r2SCAN+rVV10 and r2SCAN run on Ba2Ca2BiSbO in I4mm finished: band center of the strongest IR absorption = 254 cm⁻¹, IR intensity of the most intense mode = 1311 km/mol, combined IR intensity of all vibrational modes = 3289 km/mol, max. polar LO freq. = 330 cm⁻¹
r2SCAN run on PdPtF6 in R-3, at 600 K finished: κL,a = 3.7 W/mK, κL,b = 3.7 W/mK, lattice thermal conductivity along the c axis = 5.2 W/mK
PBEsol run on Pd5Al in Pnma finished: free-carrier plasma frequency = 4.5 eV, Fermi velocity vF (rms) = 0.43 ×10⁶ m/s, logarithmic average phonon frequency ω_log = 15 meV, Allen–Dynes root-mean-square phonon frequency ω2 = 17 meV, λ⟨(ħω)²⟩ = 55 meV², phonon energy ħω where cumulative λ(ω) reaches λ/2 = 15 meV
r2SCAN + SOC run on ordered Ba1.5Sr0.5YSbO6 in R3, n-type conduction finished: maximum PF/τ at room temperature with a Seebeck coefficient of at least 100 μV/K in magnitude = 3.2 ×10¹⁰ W/(m K² s)
r2SCAN+rVV10 run on YSbSe3 in P2_1/m, evaluated at temperature T = 600 K finished: lattice thermal conductivity (kL) = 1.6 W/mK, lattice thermal conductivity without isotope scattering = 1.6 W/mK, polycrystalline lattice thermal conductivity (100 nm grain size) = 1.2 W/mK, lattice contribution to the thermal diffusivity = 1.1 mm²/s, CV/V = 1.45 MJ/(m³ K), heat-capacity-weighted anharmonic phonon linewidth as a percentage of frequency = 3.2
r2SCAN run on Co7NiSi16 in Fm-3m finished: Fermi velocity vF (rms) = 0.78 ×10⁶ m/s, total DOS at the Fermi level (both spins) = 0.28 per eV per atom, electron–phonon mass-enhancement parameter λ = 0.33, electron-phonon coupling parameter for transport = 0.32, λtr-weighted median phonon energy = 34 meV, phonon energy at which the cumulative resistivity at 77 K reaches 50% of its total = 19 meV
HSE06 + SOC run on CuAlTeS in I212121, holes finished: Seebeck coefficient at room temperature and a carrier concentration of 1e+18 cm⁻³ = 425 μV/K, Seebeck coefficient at room temperature and a carrier concentration of 1e+19 cm⁻³ = 245 μV/K, Seebeck coefficient at room temperature and a carrier concentration of 1e+20 cm⁻³ = 160 μV/K, Seebeck coefficient at room temperature and a carrier concentration of 1e+21 cm⁻³ = 103 μV/K
r2SCAN+rVV10 run on Sr3P2S8 in R-3c, evaluated at temperature T = 300 K finished: lattice thermal conductivity (kL) = 0.74 W/mK, lattice thermal conductivity without isotope scattering = 0.74 W/mK, polycrystalline lattice thermal conductivity (100 nm grain size) = 0.66 W/mK, lattice contribution to the thermal diffusivity = 0.53 mm²/s, CV/V = 1.40 MJ/(m³ K), heat-capacity-weighted anharmonic phonon linewidth as a percentage of frequency = 4.4
HSE06 + SOC run on YCuHfS4 in Imma, holes finished: maximum PF/τ at room temperature with a Seebeck coefficient of at least 100 μV/K in magnitude = 4.1 ×10¹⁰ W/(m K² s), maximum PF/τ at 600 K with a Seebeck coefficient of at least 100 μV/K in magnitude = 27 ×10¹⁰ W/(m K² s)
HSE06 + SOC run on LaTeF in P6_3/mmc, n-type conduction finished: Seebeck coefficient at 600 K and a carrier concentration of 1e+18 cm⁻³ = -426 μV/K, Seebeck coefficient at 600 K and a carrier concentration of 1e+19 cm⁻³ = -234 μV/K, Seebeck coefficient at 600 K and a carrier concentration of 1e+20 cm⁻³ = -85 μV/K
r2SCAN run on BeCdSn2P4 in I-4 (remark: signs depend on the cell's orientation) finished: EO coefficient r41 = 1.75 pm/V, EO coefficient r63 = 1.73 pm/V, EO coefficient r51 = 0.87 pm/V, EO coefficient r13 = 0.77 pm/V
r2SCAN + SOC run on PbZnF6 in R-3, positive charge carriers (holes) finished: Seebeck coefficient at 900 K and a carrier concentration of 1e+18 cm⁻³ = 846 μV/K, Seebeck coefficient at 900 K and a carrier concentration of 1e+19 cm⁻³ = 648 μV/K, Seebeck coefficient at 900 K and a carrier concentration of 1e+20 cm⁻³ = 449 μV/K, Seebeck coefficient at 900 K and a carrier concentration of 1e+21 cm⁻³ = 249 μV/K